First-principles data

With DFT-HSE06, we obtain for NaAgI2O6 (Pc, No. 7) a computed band gap of 3.49 eV.

Calculations on CsKGe2Cl6 (P4/mmm, No. 123) (pressurized to 1.5 GPa) with DFT-PBEsol yield a computed band gap of 0.21 eV.

With PBE+D3(BJ), we obtain for BiAsS2 (P3m1, No. 156) a computed band gap of 0.00 eV.

With HSE06@PBE, we obtain for ordered Ge0.25Si0.75O2 (C2, No. 5) ((001) in-plane biaxial strain of -2.25%) a computed band gap of 6.63 eV.

With DFT-PBEsol, we obtain for Hf7ZrN8 (P-6m2) (+2% biaxial strain in the (10-10) plane, other dimensions held) a computed band gap of 0.00 eV.

With PBEsol0, we obtain for rock salt BaS (Fm-3m, No. 225) (pressurized to 1 GPa) a computed band gap of 3.85 eV. Experiment gives BaS (rock salt, Fm-3m) at ambient pressure a band gap of 3.78 eV (indirect).

Calculations on NaCoF4 (Cmmm, No. 65) with DFT-PBEsol yield a computed band gap of 0.42 eV.

With DFT-HSE06, we obtain for La2ScAlO6 (I4/m, No. 87) a computed band gap of 4.95 eV.

Calculations on Zr3Mo3GaSn (R3) (at 3 GPa) with r2SCAN+rVV10 yield a computed band gap of 0.00 eV.

Calculations on a 2D form of MnS2 with DFT-r2SCAN (remark: not the ground state) yield a computed band gap of 0.63 eV.

With DFT-PBE, we obtain for ordered NiSi0.25Ge0.75 (Pm, No. 6) (+2% biaxial strain in (001), no Poisson relaxation) a computed band gap of 0.00 eV.

Calculations on InSb (Immm, No. 71) with DFT-HSE06 yield a computed band gap of 0.00 eV. As measured, InSb (sphalerite, F-43m) has a band gap of 0.18 eV (at Γ).

With DFT-HSE06, we obtain for Sc3AlSi (Pm-3m, No. 221) a computed band gap of 0.00 eV.

With DFT-r2SCAN, we obtain for Sr2InVO6 (P4/mmm, No. 123) (constrained to the Ba2InVO6 lattice) a computed band gap of 0.00 eV.

Calculations on SiO2 (P41212, No. 92) (pressurized to 6 GPa) with HSE06@PBE yield a computed band gap of 7.84 eV. In the lab, SiO2 (phase not stated) at ambient pressure shows a band gap of 9.0 eV (indirect).

Calculations on cubic double perovskite ScPb2TaO6 with PBEsol0 yield a computed band gap of 4.69 eV.